Formula; Space group; System; Functional; Result
orthorhombic ordered Cs2CaCl2I0.5Br1.5; Amm2; under uniaxial strain of +1% in the [010] direction, other dimensions fixed; HSE06; calculated VBM–CBM gap 5.43 eV
orthorhombic ordered MoIn0.5Ga0.5O4; Imm2; at 2.5 gigapascals; PBEsol; V/N 11.2 Å^3/atom
trigonal ScHfTaO6; P-31c; -; r2SCAN; formation energy per atom -3.54 eV/atom
rhombohedral YCuF6; R-3; -; PBEsol; formation energy per atom -2.70 eV/atom
tetragonal MgGeAs2; I-42d; -; PBEsol; "lowest photon energy hν with α ≥ 10 μm⁻¹ 1.595 eV; reflectance R at λ = 589 nm 41.81 %; refractive index n (λ = 589 nm) 3.843; 589 nm extinction coefficient 1.722; refractive index n (λ = 193 nm) 1.294; 193 nm extinction coefficient 2.428"
trigonal ordered Hf0.25Zr0.75P; P-3m1; -; r2SCAN; "unit-cell parameter a 3.696 Å; lattice parameter c 25.01 Å; ρ 6.465 g/cm3; mean nearest-neighbour distance 2.610 Å"
orthorhombic AsO2; Pmna; -; r2SCAN+D3(BJ); "unit-cell parameter a 5.917 Å; unit cell dimension b 4.897 Å; lattice parameter c 5.364 Å; ρ 4.570 g/cm3; mean nearest-neighbour distance 1.791 Å; d_min(As–first shell) 1.784 Å"
trigonal Mo2VSe2Te4; P3m1; (0001) in-plane biaxial strain of +1%; rev-vdW-DF2; V/N 24.6 Å^3/atom